Computed values

AlN(101̄0) with 1 ML of NH₂ on Al and 1 ML of H on N (1 ML = one per top-layer atom of that element), surface N atom (bonded to H and Al, and to W of the adsorbate; 0.2 Å above the adsorbate-free surface's top heavy atom) beside intact adsorbed WF6, θ = 1.08 nm⁻² by r2SCAN on r2SCAN+rVV10 geometries (remark: at best metastable, as a reacted form is lower; a bond of the surface opens) => ground-state q_Bader(N) -1.52 e, N Bader charge (core-hole state, incl. hole charge) -1.34 e
wurtzite GaN in P6₃mc, No. 186, Cd–S complex (Cd_Ga–S_N), in the q = 0 charge state by r²SCAN => Bader charge of one N atom 2.6 Å from the defect center -1.58 e, avg. Bader charge (2 N sites, 2.7 Å from defect center) -1.58 e, avg. Bader charge (3 Ga sites, 2.8 Å from defect center) 1.55 e, Bader charge of one Ga atom 3.3 Å from the defect center 1.62 e, avg. Bader charge (2 Ga sites, 3.8 Å from defect center) 1.62 e, Bader charge of one N atom 3.9 Å from the defect center -1.61 e
(0001) surface of β-Si₃N₄ with OH and NH coverages of 6.0 and 6.0 nm⁻², N atom (in C8H25N4Zr; bonded to H, 2 C and Zr) of reacted Zr(NMe2)4 (turned into C8H25N4Zr (with H from the slab, on O)), θ = 0.67 nm⁻² by r2SCAN on r2SCAN+rVV10 geometries (remark: the surface is metastable, as it has a lower form; other products may be lower) => ground-state q_Bader(N) -1.21 e, N Bader charge (core-hole state, incl. hole charge) -1.22 e, number of electrons gained by the adsorbate on core-hole formation from Bader analysis, which overestimates the charge transfer 0.08
h-BN in P63/mmc, N on B's site next to N on B's site, at the measured lattice, charge 0, atom: N with 3 B at 1.44 Å, 3.1 Å from the defect by r²SCAN => N Bader charge q (ground state) -2.21 e, defect-induced change in the Bader charge on nitrogen 0.01 e
chlorinated α-Al₂O₃(0001) surface with 5.1 nm⁻² terminal Cl and 5.1 nm⁻² bridging OH, N atom (in C9H24HfN3; bonded to 2 C and Hf, and to Al of the surface; one of 2 alike) of the adsorbed product of the step O-H* + Hf(NEtMe)4 → O-Hf(NEtMe)3* + HNEtMe, θ = 0.73 nm⁻² by r2SCAN on r2SCAN+rVV10 geometries (remark: the product may have lower forms) => ground-state q_Bader(N) -1.45 e, N Bader charge (core-hole state, incl. hole charge) -1.29 e, number of electrons gained by the adsorbate on core-hole formation from Bader analysis, which overestimates the charge transfer 0.21, range (max − min) of N 1s shifts over like atoms in the initial-state approximation 0.17 eV